Simulation summary

| Formula | Functional | Remark | Result |
|---|---|---|---|
| P4/mcc NbTe4(100) on P63/mmc Ho(0001), fit 3 | r2SCAN+rVV10 | - | work of separation 2.33 J/m²; shortest distance across 2.95 Å; contact potential 1.53 eV |
| ZnSe(100) (F-43m) on RuS2(100) (Pa-3) | r2SCAN+rVV10 | - | work of separation 1.11 J/m²; shortest distance across 2.35 Å; interface dipole -0.376 eV |
| ZrGeO4(001) (I41/a)/Bi2Se3(0001) (R-3m) heterostructure | r2SCAN+rVV10 with HSE06 band edges | - | valence offset (film less substrate) -2.84 eV; conduction offset (film less substrate) 2.76 eV |
| vertical WTe2/In2Se3-oct heterostructure of monolayers | HSE06 with r2SCAN's spin-orbit shift | unreliable, as it has next to no gap | calculated lower sheet's gap 1.50 eV; calculated upper sheet's gap 1.14 eV |